DFT results

iron monoaluminide (FeAl) (space group Pm-3m) by MEAM (force field) (remark: without LO-TO splitting) => highest phonon wavenumber at q = 0 (without LO–TO splitting) 235 cm^-1
Zn4ZrP2Bi2 (space group P4/mmm) by MACE-MPA-0 (machine-learned potential) (remark: without LO-TO splitting) => highest phonon wavenumber at q = 0 (without LO–TO splitting) 312 cm^-1